{"compound": "free-standing (001) slab of monoclinic (P21/c) ZrO2 with 6 cation layers", "system": "2×1 supercell, non-passivated, 1 Al_Zr and 1 F_O in each 54 Å² cell, dopants placed in the second cation layer", "method": "r2SCAN+rVV10", "remark": "not checked against measurements", "mean effective coordination number of Al": 5.6, "mean bond length of Al [Å]": 1.904, "mean Bader charge of Al [e]": 2.53, "mean number of cations bound to F": 3, "mean bond length of F [Å]": 2.180, "mean Bader charge of F [e]": -0.86}